r2SCAN meta-GGA run on LaIrBN (P4/nmm) finished: field gradient Vzz (Ir) = 55.0 ×10²¹ V/m², field gradient's asymmetry (Ir) = 0.00